Task: estimate the PBEsol result for an aluminum film strained to the in-plane lattice constant of bare, tantalum-terminated θ-TaN(0001) (remark: the same calculation in r2SCAN+rVV10 missed its lab check on wetting).
Answer: ΔE_f (ML 1) per atom vs. unstrained bulk metal, negative for wetting -0.97 eV, layer 2 addition energy per atom, relative to the equilibrium bulk metal -0.13 eV, layer 3 addition energy per atom, relative to the equilibrium bulk metal -0.03 eV, energy per unit area to cover the bare substrate with one monolayer taken from the bulk metal -2.09 J/m^2 and E_b per atom at 1 ML vs. free atoms (positive = bound) 4.78 eV

Q: What does r2SCAN+rVV10 give for pseudomorphic Pb on single-layer MoS2 (remark: this method missed its lab check on wetting)?
A: The ΔE_f (ML 1) per atom vs. unstrained bulk metal, negative for wetting is 0.51 eV, the layer 2 addition energy per atom, relative to the equilibrium bulk metal is 0.09 eV, the layer 3 addition energy per atom, relative to the equilibrium bulk metal is 0.20 eV, the energy per unit area to cover the bare substrate with one monolayer taken from the bulk metal is 0.94 J/m^2 and the E_b per atom at 1 ML vs. free atoms (positive = bound) is 2.59 eV.

Task: estimate the r2SCAN+rVV10 result for an epitaxial Zr film lattice-matched in plane to bare Ti-terminated TiN(111) (remark: this method missed its lab check on wetting; the slab's magnetism may be an artefact).
Answer: ΔE_f (ML 1) per atom vs. unstrained bulk metal, negative for wetting -0.17 eV, layer 2 addition energy per atom, relative to the equilibrium bulk metal 0.19 eV, layer 3 addition energy per atom, relative to the equilibrium bulk metal 0.11 eV, energy per unit area to cover the bare substrate with one monolayer taken from the bulk metal -0.35 J/m^2 and E_b per atom at 1 ML vs. free atoms (positive = bound) 6.12 eV

Q: What does r2SCAN+rVV10 give for pseudomorphic rhenium on iron (100) (remark: this method missed its lab check on wetting)?
A: The ΔE_f (ML 1) per atom vs. unstrained bulk metal, negative for wetting is 0.88 eV, the layer 2 addition energy per atom, relative to the equilibrium bulk metal is 0.08 eV, the layer 3 addition energy per atom, relative to the equilibrium bulk metal is 0.21 eV, the energy per unit area to cover the bare substrate with one monolayer taken from the bulk metal is 1.72 J/m^2, the E_b per atom at 1 ML vs. free atoms (positive = bound) is 7.08 eV and the energy per atom to bury the first monolayer beneath the top substrate layer is -0.44 eV.

Task: estimate the RPBE result for pseudomorphic V on fcc Co(110) (remark: the same calculation in r2SCAN+rVV10 missed its lab check on wetting).
Answer: ΔE_f (ML 1) per atom vs. unstrained bulk metal, negative for wetting 0.12 eV, layer 2 addition energy per atom, relative to the equilibrium bulk metal 0.25 eV, layer 3 addition energy per atom, relative to the equilibrium bulk metal 0.13 eV, energy per unit area to cover the bare substrate with one monolayer taken from the bulk metal 0.22 J/m^2, E_b per atom at 1 ML vs. free atoms (positive = bound) 4.71 eV and energy per atom to bury the first monolayer beneath the top substrate layer -0.09 eV

Task: estimate the rev-vdW-DF2 result for pseudomorphic vanadium on tantalum (100) (remark: the same calculation in r2SCAN+rVV10 missed its lab check on wetting).
Answer: ΔE_f (ML 1) per atom vs. unstrained bulk metal, negative for wetting 0.04 eV, layer 2 addition energy per atom, relative to the equilibrium bulk metal 0.17 eV, layer 3 addition energy per atom, relative to the equilibrium bulk metal 0.14 eV, energy per unit area to cover the bare substrate with one monolayer taken from the bulk metal 0.06 J/m^2 and energy per atom to bury the first monolayer beneath the top substrate layer -0.01 eV

Q: What does rev-vdW-DF2 give for pseudomorphic iridium on molybdenum (100) (remark: the same calculation in r2SCAN+rVV10 missed its lab check on wetting)?
A: The ΔE_f (ML 1) per atom vs. unstrained bulk metal, negative for wetting is -0.52 eV, the layer 2 addition energy per atom, relative to the equilibrium bulk metal is 0.79 eV, the layer 3 addition energy per atom, relative to the equilibrium bulk metal is 0.59 eV, the energy per unit area to cover the bare substrate with one monolayer taken from the bulk metal is -0.85 J/m^2, the E_b per atom at 1 ML vs. free atoms (positive = bound) is 8.23 eV and the energy per atom to bury the first monolayer beneath the top substrate layer is 0.79 eV.

Q: What does rev-vdW-DF2 give for pseudomorphic Ti on Ta(110) (remark: the same calculation in r2SCAN+rVV10 missed its lab check on wetting)?
A: The ΔE_f (ML 1) per atom vs. unstrained bulk metal, negative for wetting is -0.21 eV, the layer 2 addition energy per atom, relative to the equilibrium bulk metal is 0.00 eV, the layer 3 addition energy per atom, relative to the equilibrium bulk metal is 0.06 eV, the energy per unit area to cover the bare substrate with one monolayer taken from the bulk metal is -0.43 J/m^2, the E_b per atom at 1 ML vs. free atoms (positive = bound) is 5.59 eV and the energy per atom to bury the first monolayer beneath the top substrate layer is 0.33 eV.

Task: estimate the RPBE result for pseudomorphic V on bare TiC(100) (remark: the same calculation in r2SCAN+rVV10 missed its lab check on wetting).
Answer: ΔE_f (ML 1) per atom vs. unstrained bulk metal, negative for wetting 0.92 eV, layer 2 addition energy per atom, relative to the equilibrium bulk metal -0.26 eV, layer 3 addition energy per atom, relative to the equilibrium bulk metal -0.23 eV, energy per unit area to cover the bare substrate with one monolayer taken from the bulk metal 1.57 J/m^2 and E_b per atom at 1 ML vs. free atoms (positive = bound) 3.92 eV

Q: What does PBEsol give for an epitaxial Ni film lattice-matched in plane to bare W-terminated WC(0001) (remark: the same calculation in r2SCAN+rVV10 missed its lab check on wetting)?
A: The ΔE_f (ML 1) per atom vs. unstrained bulk metal, negative for wetting is -0.26 eV, the layer 2 addition energy per atom, relative to the equilibrium bulk metal is 0.59 eV, the layer 3 addition energy per atom, relative to the equilibrium bulk metal is 0.50 eV, the energy per unit area to cover the bare substrate with one monolayer taken from the bulk metal is -0.58 J/m^2 and the E_b per atom at 1 ML vs. free atoms (positive = bound) is 5.72 eV.

Task: estimate the rev-vdW-DF2 result for pseudomorphic vanadium on iridium (111) (remark: the same calculation in r2SCAN+rVV10 missed its lab check on wetting).
Answer: ΔE_f (ML 1) per atom vs. unstrained bulk metal, negative for wetting -0.22 eV, layer 2 addition energy per atom, relative to the equilibrium bulk metal -0.15 eV, layer 3 addition energy per atom, relative to the equilibrium bulk metal 0.08 eV, energy per unit area to cover the bare substrate with one monolayer taken from the bulk metal -0.54 J/m^2 and energy per atom to bury the first monolayer beneath the top substrate layer -1.16 eV

Q: What does r2SCAN+rVV10 give for pseudomorphic Ni on Ir(111) (remark: this method missed its lab check on wetting)?
A: The ΔE_f (ML 1) per atom vs. unstrained bulk metal, negative for wetting is 0.04 eV, the layer 2 addition energy per atom, relative to the equilibrium bulk metal is 0.11 eV, the layer 3 addition energy per atom, relative to the equilibrium bulk metal is 0.25 eV, the energy per unit area to cover the bare substrate with one monolayer taken from the bulk metal is 0.11 J/m^2, the E_b per atom at 1 ML vs. free atoms (positive = bound) is 4.81 eV and the energy per atom to bury the first monolayer beneath the top substrate layer is -0.10 eV.

Q: What does RPBE give for a pseudomorphic Au overlayer on TiN(111) with a complete O layer occupying the next N lattice sites (remark: the same calculation in r2SCAN+rVV10 missed its lab check on wetting; a layer relaxed to another structure in this method; an idealized termination)?
A: The ΔE_f (ML 1) per atom vs. unstrained bulk metal, negative for wetting is 0.33 eV, the layer 2 addition energy per atom, relative to the equilibrium bulk metal is 0.18 eV, the layer 3 addition energy per atom, relative to the equilibrium bulk metal is 0.06 eV, the energy per unit area to cover the bare substrate with one monolayer taken from the bulk metal is 0.68 J/m^2 and the E_b per atom at 1 ML vs. free atoms (positive = bound) is 2.13 eV.

Task: estimate the RPBE result for a titanium film strained to the in-plane lattice constant of bare, tantalum-terminated θ-TaN(0001) (remark: the same calculation in r2SCAN+rVV10 missed its lab check on wetting).
Answer: ΔE_f (ML 1) per atom vs. unstrained bulk metal, negative for wetting -0.32 eV, layer 2 addition energy per atom, relative to the equilibrium bulk metal 0.02 eV, layer 3 addition energy per atom, relative to the equilibrium bulk metal 0.05 eV, energy per unit area to cover the bare substrate with one monolayer taken from the bulk metal -0.68 J/m^2 and E_b per atom at 1 ML vs. free atoms (positive = bound) 5.13 eV

Q: What does RPBE give for pseudomorphic palladium on silver (111) (remark: the same calculation in r2SCAN+rVV10 missed its lab check on wetting; this method wrongly makes the bulk metal magnetic)?
A: The ΔE_f (ML 1) per atom vs. unstrained bulk metal, negative for wetting is 0.18 eV, the layer 2 addition energy per atom, relative to the equilibrium bulk metal is 0.17 eV, the layer 3 addition energy per atom, relative to the equilibrium bulk metal is 0.04 eV and the energy per unit area to cover the bare substrate with one monolayer taken from the bulk metal is 0.38 J/m^2.

Q: What does r2SCAN+rVV10 give for pseudomorphic W on Ir(111) (remark: this method missed its lab check on wetting)?
A: The ΔE_f (ML 1) per atom vs. unstrained bulk metal, negative for wetting is 0.19 eV, the layer 2 addition energy per atom, relative to the equilibrium bulk metal is 0.42 eV, the layer 3 addition energy per atom, relative to the equilibrium bulk metal is 0.51 eV, the energy per unit area to cover the bare substrate with one monolayer taken from the bulk metal is 0.49 J/m^2, the E_b per atom at 1 ML vs. free atoms (positive = bound) is 8.16 eV and the energy per atom to bury the first monolayer beneath the top substrate layer is -0.99 eV.

Q: What does r2SCAN+rVV10 give for pseudomorphic Nb on Rh(111) (remark: this method missed its lab check on wetting; the slab's magnetism may be an artefact)?
A: The ΔE_f (ML 1) per atom vs. unstrained bulk metal, negative for wetting is 0.08 eV, the layer 2 addition energy per atom, relative to the equilibrium bulk metal is 0.27 eV, the layer 3 addition energy per atom, relative to the equilibrium bulk metal is 0.49 eV, the energy per unit area to cover the bare substrate with one monolayer taken from the bulk metal is 0.20 J/m^2, the E_b per atom at 1 ML vs. free atoms (positive = bound) is 6.68 eV and the energy per atom to bury the first monolayer beneath the top substrate layer is -0.84 eV.

Task: estimate the rev-vdW-DF2 result for pseudomorphic ruthenium on cobalt (0001) (remark: the same calculation in r2SCAN+rVV10 missed its lab check on wetting).
Answer: ΔE_f (ML 1) per atom vs. unstrained bulk metal, negative for wetting 0.63 eV, layer 2 addition energy per atom, relative to the equilibrium bulk metal 0.61 eV, layer 3 addition energy per atom, relative to the equilibrium bulk metal 0.62 eV, energy per unit area to cover the bare substrate with one monolayer taken from the bulk metal 1.89 J/m^2, E_b per atom at 1 ML vs. free atoms (positive = bound) 6.53 eV and energy per atom to bury the first monolayer beneath the top substrate layer 0.11 eV

Task: estimate the r2SCAN+rVV10 result for pseudomorphic iron on vanadium (110) (remark: this method missed its lab check on wetting; the program warned about an electronic state; the slab's magnetism may be an artefact).
Answer: ΔE_f (ML 1) per atom vs. unstrained bulk metal, negative for wetting -0.08 eV, layer 2 addition energy per atom, relative to the equilibrium bulk metal -0.03 eV, layer 3 addition energy per atom, relative to the equilibrium bulk metal 0.06 eV, energy per unit area to cover the bare substrate with one monolayer taken from the bulk metal -0.21 J/m^2, E_b per atom at 1 ML vs. free atoms (positive = bound) 4.97 eV and energy per atom to bury the first monolayer beneath the top substrate layer 0.14 eV

Task: estimate the PBEsol result for pseudomorphic Re on Mg(0001) (remark: the same calculation in r2SCAN+rVV10 missed its lab check on wetting).
Answer: ΔE_f (ML 1) per atom vs. unstrained bulk metal, negative for wetting 3.33 eV, layer 2 addition energy per atom, relative to the equilibrium bulk metal -0.38 eV, layer 3 addition energy per atom, relative to the equilibrium bulk metal 1.01 eV, energy per unit area to cover the bare substrate with one monolayer taken from the bulk metal 6.10 J/m^2, E_b per atom at 1 ML vs. free atoms (positive = bound) 5.46 eV and energy per atom to bury the first monolayer beneath the top substrate layer -1.29 eV

Q: What does rev-vdW-DF2 give for pseudomorphic Ti on Pt(111) (remark: the same calculation in r2SCAN+rVV10 missed its lab check on wetting)?
A: The ΔE_f (ML 1) per atom vs. unstrained bulk metal, negative for wetting is -0.62 eV, the layer 2 addition energy per atom, relative to the equilibrium bulk metal is -0.16 eV, the layer 3 addition energy per atom, relative to the equilibrium bulk metal is 0.13 eV, the energy per unit area to cover the bare substrate with one monolayer taken from the bulk metal is -1.47 J/m^2, the E_b per atom at 1 ML vs. free atoms (positive = bound) is 6.01 eV and the energy per atom to bury the first monolayer beneath the top substrate layer is -1.50 eV.

Q: What does PBEsol give for pseudomorphic tantalum on a bare MgO (100) surface (remark: the same calculation in r2SCAN+rVV10 missed its lab check on wetting)?
A: The ΔE_f (ML 1) per atom vs. unstrained bulk metal, negative for wetting is 2.47 eV, the layer 2 addition energy per atom, relative to the equilibrium bulk metal is -0.12 eV, the layer 3 addition energy per atom, relative to the equilibrium bulk metal is 0.25 eV, the energy per unit area to cover the bare substrate with one monolayer taken from the bulk metal is 4.49 J/m^2 and the E_b per atom at 1 ML vs. free atoms (positive = bound) is 6.46 eV.

Task: estimate the RPBE result for pseudomorphic Co on Ir(100) (remark: the same calculation in r2SCAN+rVV10 missed its lab check on wetting).
Answer: ΔE_f (ML 1) per atom vs. unstrained bulk metal, negative for wetting -0.10 eV, layer 2 addition energy per atom, relative to the equilibrium bulk metal 0.06 eV, layer 3 addition energy per atom, relative to the equilibrium bulk metal 0.04 eV, energy per unit area to cover the bare substrate with one monolayer taken from the bulk metal -0.21 J/m^2, E_b per atom at 1 ML vs. free atoms (positive = bound) 4.45 eV and energy per atom to bury the first monolayer beneath the top substrate layer 0.22 eV

Task: estimate the rev-vdW-DF2 result for pseudomorphic Cu on Zn(0001) (remark: the same calculation in r2SCAN+rVV10 missed its lab check on wetting).
Answer: ΔE_f (ML 1) per atom vs. unstrained bulk metal, negative for wetting 0.38 eV, layer 2 addition energy per atom, relative to the equilibrium bulk metal 0.01 eV, layer 3 addition energy per atom, relative to the equilibrium bulk metal 0.02 eV, energy per unit area to cover the bare substrate with one monolayer taken from the bulk metal 1.01 J/m^2, E_b per atom at 1 ML vs. free atoms (positive = bound) 3.22 eV and energy per atom to bury the first monolayer beneath the top substrate layer -0.40 eV